Simulation summary

Calculations on the reaction Ru(CH3C(CH)CHC(CH2)CH3)* → Ru* + CH3C(CH)CHC(CH2)CH3* on Ru(10-15) precovered with 13.3 O per nm² (1.35 nm² cell) with optB88-vdW//rev-vdW-DF2 (remark: this method puts whole depositions too far uphill; the layer rearranges into a higher form than its reference, and a lower one may exist; the search may have missed a lower arrangement of the layer) yield a ΔE_r (each adsorbed species calculated separately) of 0.61 eV.
With r2SCAN+rVV10, we obtain for the band of the bend of OH bonded to three Y (the lower in wavenumber of 2 such; one mode per cell) at the reacting site after the step O-H* + MoO2Cl2 → O-MoO2Cl* + HCl on bixbyite Y2O3(111) hydroxylated to 3.1 bridging OH groups per nm² (1.9 nm² cell) (remark: not checked against measurements; the product may have lower forms) an infrared band strength per cell for out-of-plane polarisation of 1.1 km/mol.
With optB88-vdW//rev-vdW-DF2, we obtain for cleavage of SiH4* into SiH3* and H* on CsCl-structured RuSi(110) with Ru/Si termination and 8.2 preadsorbed Cl per nm² (0.97 nm² cell) (remark: not checked against measurements; the surface itself rearranges; the layer rearranges into a lower form than its reference; the layer has a lower arrangement that the search missed; the search may have missed a lower arrangement of the layer) a ΔE_r (each adsorbed species calculated separately) of 0.27 eV.
With DFT-PBEsol, we obtain for rutile-structured TiO2 with Ti-site co-substitution of 1 Nd and 1 Ta per 16-f.u. supercell (lowest arrangement found, stress-free, space group Cm, the ideal rutile cell's axes a ≤ b) (remark: not checked against measurements; the rutile cell is partly reconstructed; the rutile cell can't hold a distortion that may lower it) a unit-cell edge length a of 4.634 Å, a b lattice parameter of 4.634 Å, a unit cell parameter c of 3.006 Å, a formula-unit volume of 32.28 Å^3 and a max. cell-angle deviation from 90° of 0.5 degrees.
With PBEsol on HSE06 geometries, we obtain for Sr on Ga's site in beta-Ga2O3 in C2/m (charge +2, spin 3/2, on the Ga site with 6 O at a mean 2.00 Å, about Cs symmetry, nucleus: Ga with 4 O at 1.81 to 1.87 Å, 3.89 Å from the atom with the most spin, mean of 2 alike) (remark: a lower, rearranged state exists; a state with opposed spins is lower; the ground state is unsure; the isotropic part lacks core polarization) an A_iso(⁶⁹Ga) of -16.1 MHz and an anisotropic part (A∥ − a_iso)/2 of the ⁶⁹Ga hyperfine interaction of -0.42 MHz.
Calculations on an N atom (bonded to 2 C and Zr) of intact adsorbed ZrCp(NMe2)3 on surface-hydroxylated m-ZrO2(-111) (4.5 OH_br/nm²) (coverage 0.75 per nm²) with HSE06 ΔSCF on r2SCAN+rVV10 geometries (remark: its lab check passed, but had no case like this; partly dissociated, with a bond stretched by over 18%; a bond of the surface opens) yield a N 1s BE (vs. E_vac of the adsorbate-free surface, one-point calibration to experiment) of 401.94 eV.
With DFT-PBEsol, we obtain for a single Pt atom adsorbed at the B step edge (triangular microfacet) of Ir(111) (remark: the same calculation in r2SCAN+rVV10 missed its lab check on barriers) an upper-terrace surface diffusion activation energy, hop mechanism of 0.301 eV, a barrier to adatom hopping along the ascending step edge, on the lower terrace side of 0.945 eV, an energy barrier for an adatom at the upper step edge to hop down to the lower terrace of 0.447 eV, a Schwoebel barrier for hopping over the step edge (descent saddle less terrace saddle) of -0.070 eV, an E_a for step descent by exchange (initial state at the upper step edge) of 1.020 eV and an Ehrlich–Schwöbel barrier via atomic exchange (saddle-point energy at the step minus that on the terrace) of 0.504 eV.
With r2SCAN+rVV10, we obtain for the reaction Zn* + 2 F* + 2 CH3OH(g) → Zn(OCH3)2(g) + 2 HF(g) at the added Zn atom (originally bonded to 5 F) on ZnF2(110) with one added ZnF2 unit (1.65 nm² cell) (remark: this method missed its lab check on which materials etch) an overall reaction energy, normalized per atom removed of 3.34 eV.
Calculations on a Zr substitutional on La neighboring a N substitutional on O in hexagonal lanthanum sesquioxide in P-3m1, No. 164 (in its lowest form at each charge) with DFT-r2SCAN (remark: not checked against measurements) yield a lowest principal elastic dipole moment at charge -2 and E_F = E_v (positive sign: defect expands the lattice) of -3.4 eV, a median eigenvalue of P_ij for q = -2 and E_F = E_v (positive = lattice expansion) of 2.6 eV and a largest eigenvalue of the defect force-dipole tensor at charge -2, with the Fermi level at the valence band edge (positive when the defect expands the lattice) of 5.8 eV.
With optB86b-vdW on r2SCAN geometries, we obtain for Ti diffusion by exchange with a vacancy in Mo3Al in Pm-3n, No. 223 (on Mo's site, paired with a vacancy of Mo) (remark: the same calculation in r2SCAN missed its lab check; an upper bound) an extrinsic diffusion activation energy (fixed vacancy concentration) of 3.27 eV.
Calculations on a Zn atom (with a share of the trapped electrons; neighbours O at 1.93, 1.98 and 2.05 Å; nearest metal In at 2.63 Å; 2.48 Å from the defect) at interstitial H (charge -1; as a hydroxyl; nearest metals Zn at 2.5 Å, Zn at 2.5 Å, In at 2.6 Å, In at 2.9 Å and In at 3.1 Å) in amorphous indium-zinc oxide (1:1 In:Zn) with DFT-r2SCAN (remark: a learned potential made the glass; it may ionize in a larger cell; metals trap two of the electrons, and in HSE06 such forms are almost never as stable as charge +1; includes a lasting rearrangement of the glass) yield a defect-induced increase in the s-electron population of the atom's sphere of 0.06.
With rev-vdW-DF2, we obtain for the reaction Co(iPr-dad)2* → Co(CH3CH(CH3)NCHCNCH(CH3)CH3)(iPr-dad)* + H* on Si-terminated CoSi2(111) precovered with 4.0 CH3 per nm² (1.49 nm² cell, iPr-dad: 1,4-diisopropyl-1,4-diazabutadiene) (remark: this method missed its lab check on clean surfaces' barriers; the layer rearranges into a higher form than its reference, and a lower one may exist; any barrier to entering the layer is left out) a transition-state energy referenced to the vapor-phase reactant of -0.34 eV.
Calculations on one impact of a neutral 50 eV Xe atom on bare monoclinic HfO2(-111) slab (incident along the normal, aimed at a point 0.1 Å from the highest Hf atom, on a line that passes 1.69 Å from O at the top and 0.10 Å from Hf 0.9 Å below the top, slab at 0 K, depths below the host's highest atom, negative above it) with r2SCAN molecular dynamics (remark: one trajectory, not a mean) yield a substrate kinetic energy E_k at 460.1 fs of 13.31 eV.
Calculations on the band of the C-C stretch of CH bonded to two C and Ru (the lower in wavenumber of 2 such; one mode per cell) at the reacting site before the step O-H* + O-Ru(C5H5)* → (O)2Ru* + CpH (earlier: RuCp2 binds at O-H and loses Cp as CpH) on amorphous SiO2 with 4.1 OH/nm² (1.5 nm² cell) with DFT-PBEsol (remark: not checked against measurements; one small patch, and a learned potential made the glass) yield an infrared band strength per cell for out-of-plane polarisation of 0.0 km/mol.
Calculations on the aqueous half-reaction [As(C6H4O2)(OH)4]⁻ + 2 e⁻ ⇌ [AsO2(C6H4O2)]³⁻ + 2 H2O (ligand, in any protonation state: catecholate) with ωB97M-V/SMD//B3LYP-D4 with 12 explicit outer waters (remark: the method's mean absolute error on like measurements is 0.19 V) yield a standard reduction potential vs. SHE of -0.44 V.
With DFT-PBEsol, we obtain for the band of the antisymmetric stretch of H bonded to B and Si (mixed with the symmetric stretch of H bonded to B and Si; one mode per cell) at the reacting site after the step B2H6(g) → BH3* + BH3(g) (at the two atoms of one dimer (bare Si and bare Si)) on otherwise H-saturated 2×1 Si0.25Ge0.75(001) surface (2.5 nm² cell) (remark: the product may have lower forms) a vibrational frequency in the harmonic approximation of 1402 cm⁻¹.
Calculations on a Cu substitutional on Pb in galena (lead monosulfide) in Fm-3m, No. 225 with r2SCAN+rVV10 yield a QTAIM charge of the Cu atom with the defect in the -1 charge state of 0.47 e.
With rev-vdW-DF2 + harmonic transition-state theory, we obtain for F diffusion toward the bulk at the Mo(111) surface (1.9 F atoms/nm², from its most stable site on the surface to that up to 2.15 Å deep) (remark: not checked against measurements) a base-10 logarithm of the rate constant in s⁻¹ at 200 °C of -48.8, a base-10 logarithm of the rate constant in s⁻¹ at 300 °C of -38.1 and a base-10 logarithm of the rate constant in s⁻¹ at 400 °C of -30.6.
With r2SCAN-D4//ωB97X-D3(BJ), we obtain for the gas-phase ion-pair formation e⁻ + MnCp(CO)(NCMe) → Mn(CO)(NCMe)⁺ (rearranged) + Cp⁻ + e⁻ (NCMe: acetonitrile) (remark: not checked against measurements; a ground state's spin is unsure) a thermodynamic energy threshold E_thr at 0 K of 7.25 eV.
With DFT-HSE06, we obtain for a Pd substitutional on Ge in cristobalite-like germanium(IV) selenide in I-42d, No. 122 an emission bandwidth at 300 K for hole capture by a center of charge -2 of 0.31 eV.
With optB88-vdW on rev-vdW-DF2 geometries, we obtain for an ordered monolayer of the thiol C6H6S (R-SH → RS* + ½ H2, R = phenyl) on bare Re(0001) surface (5.08 molecules per nm², 2 per cell) (remark: this kind of calculation missed its lab check; such changes were mostly too negative; noisy by about 0.05 eV) an overlayer-induced change in work function ΔW of -1.98 eV.
With DFT-r2SCAN, we obtain for a substitutional In atom neighboring a substitutional In atom in c-elemental silicon (in its lowest form at each charge) a relaxation volume ΔV_rel of the -1 charge state, Fermi energy at the valence band edge of 22.3 Å^3, a charge-state -1 relaxation volume, Fermi level pinned to the conduction band edge of 25.1 Å^3, a linear strain dependence of the formation energy under in-plane biaxial tension on (001), defect charge -1, Fermi level pinned at the valence band edge of -171 meV/%, a rate of change of the formation energy with uniaxial-stress tensile strain along [110], q = -1, Fermi energy at the valence band edge, lowest value over orientations of -113 meV/% and a formation energy change per unit tensile strain under [110] uniaxial stress, highest value over orientations, q = -1, E_F at the valence band maximum of -47 meV/%.
With binary-encounter-Bethe (BEB) theory on G0W0 levels//ωB97X-D3(BJ), we obtain for gaseous Ga(OAc)3 (name: tris(acetato)gallium) (remark: this method missed its lab check) a maximum total electron ionization cross section σ_max of 25.8 Å².
Calculations on the reaction Co(CH2CHCH2)(CO)3* → Co(CH2CHCH2)(CO)2* + CO* on Co/Si-terminated CoSi(100) precovered with 6.4 Cl per nm² (1.56 nm² cell) with rev-vdW-DF2 (remark: this method missed its lab check on clean surfaces' barriers; the barrier may be too high, as the path starts above the reactants' lowest state; the saddle has no imaginary mode on a rigid slab; the surface itself rearranges; the layer rearranges into a higher form than its reference, and a lower one may exist) yield a transition-state energy referenced to the vapor-phase reactant of 0.41 eV.
Calculations on a Zn atom (with a share of the trapped electrons; neighbours O at 1.98, 2.10 and 2.16 Å; nearest metal Zn at 2.37 Å; 3.68 Å from the defect) at interstitial H (charge -1; as a hydroxyl; nearest metals Ga at 2.3 Å, Zn at 2.4 Å, Ga at 2.6 Å, Ga at 2.7 Å and Zn at 2.8 Å) in amorphous Ga-Zn oxide (Ga:Zn = 1:2) with DFT-r2SCAN (remark: a learned potential made the glass; it may ionize in a larger cell; metals trap two of the electrons, and in HSE06 such forms are almost never as stable as charge +1) yield a defect-induced increase in the s-electron population of the atom's sphere of 0.10.
With ωB97M-V//r2SCAN+rVV10, we obtain for the ligand transfer F* + TiCl4 → Cl* + TiFCl3, which hands Cl to a top In atom (originally bonded to 6 F; already with 1 Cl in place of as many F) on InF3(01-12) (1.17 nm² cell) (remark: not checked against measurements) a pre-reaction adsorption energy, negative for a bound state of -1.77 eV and a net reaction energy including product desorption, relative to the separated reactants of -0.24 eV.
Calculations on an O atom (bonded to 2 In and 2 Zn; 2.72 Å from the defect) at an O vacancy with one H 4.0 Å away (charge +1; as H on metal; the missing O was bonded to 1 In and 2 Zn; the metals nearest to the vacant site are Zn at 1.8 Å, In at 2.2 Å, Zn at 2.3 Å, In at 2.8 Å and Ga at 3.1 Å) in amorphous phase of InGaZnO4 (270 K/ps quench) with DFT-r2SCAN (remark: not checked against measurements; a learned potential made the glass; includes a lasting rearrangement of the glass; without the cell's charged background, about 0.2 eV higher per unit of positive charge; with the core hole its sign may differ) yield an O 1s binding energy shift in the initial-state approximation, relative to the O mean in the pristine film of 0.32 eV and an initial-state O 1s core-level binding energy shift relative to the same atom in the defect-free structure of 0.58 eV.
Calculations on gaseous Sb(NHMe)3⁻ (doublet, anion of: tris(methylamido)antimony) with ωB97X-D3(BJ) (remark: the ion is at best metastable) yield a shortest distance from the central antimony atom to a ligand nitrogen atom of 2.079 Å, a longest Sb–N distance from the central atom to a ligand of 2.210 Å, a smallest N–Sb–N valence angle of 79 degrees and a largest N–Sb–N bond angle of 144 degrees.
Calculations on a surface Ge atom (bonded to 3 Ge, and to Si of the adsorbate; 0.5 Å below the adsorbate-free surface's top heavy atom) beside reacted SiI4 (split into I2Si (on Ge) and 2 × I (on Ge)) on bare Ge(100), with buckled dimers (p(2×2)) (coverage 0.78 per nm²) with r2SCAN on r2SCAN+rVV10 geometries (remark: other products may be lower) yield a ground-state QTAIM charge of Ge of -0.08 e and a Ge Bader charge (core-hole state, incl. hole charge) of -0.47 e.
Calculations on the gas-phase reaction Pt(CO)3(PH3) → Pt(CO)2(PH3) + CO with a collision-limit estimate on PBE0-D3(BJ) (remark: not checked against measurements) yield a common logarithm of an upper bound on the high-pressure-limit rate constant in s⁻¹ at 200 °C of 10.2, a common logarithm of an upper bound on the high-pressure-limit rate constant in s⁻¹ at 300 °C of 11.6 and a common logarithm of an upper bound on the high-pressure-limit rate constant in s⁻¹ at 400 °C of 12.6.
Calculations on atomic nitrogen adsorbed on the (111) surface of elemental rhodium (Rh) in Fm-3m, No. 225 (unreconstructed, with the B step (close-packed, with a triangular microfacet), on the vicinal (332) surface with terraces 12.3 Å wide, one N per 8.0 Å of step, with N at the step, bonded to 1 Rh of the step's edge, 1 Rh of the terrace and 2 Rh of the step's foot) with DFT-PBEsol (remark: converged only to about 0.04 eV) yield a work function change relative to the clean surface of 0.10 eV.
Calculations on Cl substituting for S at an undissociated screw dislocation in zinc monosulfide (ZnS) in F-43m, No. 216 (Burgers vector 1/2⟨110⟩, line along ⟨110⟩, core structure: shuffle set, in the middle of a six-membered ring, one defect per 15.2 Å of line) with DFT-r2SCAN yield a nearest-neighbour distance of Cl in the bulk, charge state +1 of 2.56 Å and a Löwdin partial charge of Cl in the bulk for the +1 charge state of -0.64 e.